First-principles data

## NiCu [P-6m2]
LDA results
density of states within about 0.2 eV of the Fermi energy: 0.854 states/eV per atom
average Fermi velocity: 3.378 10⁵ m/s
largest local spin magnetic moment μ_spin: 0.000 Bohr magnetons

## tin antimonide (SnSb) [P4/mmm], (100) surface, 12.4 Å film
PW91 results
density of states within about 0.2 eV of the Fermi energy: 0.659 states/eV per atom

## TaMnSi4 [C2/m], (100) surface, 7.8 Å film
PBE results
density of states within about 0.2 eV of the Fermi energy: 0.636 states/eV per atom
spin polarization near the Fermi level: 11.89 %
largest local spin magnetic moment μ_spin: 1.170 Bohr magnetons

## PdNi2 [P-3m1], (11-20) surface, 6.6 Å film
PBE results
density of states within about 0.2 eV of the Fermi energy: 1.776 states/eV per atom
spin polarization near the Fermi level: -74.54 %
largest local spin magnetic moment μ_spin: 0.850 Bohr magnetons